Compound	Case	Functional	Remark	Isotropic C-13 hyperfine parameter of the atom with the largest spin population, charge +1 [MHz]
C_i near the SiO2/4H-SiC(11-20) interface	0.9 Å into the amorphous SiO2 from interface 1, bonded to 1 C + 2 Si at charge +2, bonded to 1 C + 2 Si at charge -2	HSE06	one site in one model; this method missed its lab check	19.3